According to DFT-PBEsol, V_C[0] in KBC₄N₄ [I4₁/a] (supercell of 40 atoms) has a total magnetic moment per cell of 2 μ_B and a maximum local spin moment of 1.136 μ_B. According to r2SCAN+D3(BJ)-ATM, the Hg₂ZnTe₃ (112̄0) surface [P3m1] (t_film = 4.5 Å) has an ionization potential (IP) of 5.3 eV.